Computed values

Q: What does r²SCAN give for sigma-9 (221)[1-10] symmetric tilt grain boundary in bcc Mo containing Cl (1 solute atom per 0.89 nm²) (remark: not checked against measurements)?
A: The surface binding energy of the solute relative to a substitutional site in bulk Mo, negative for binding, at the most stable site on either fracture surface is -6.63 eV.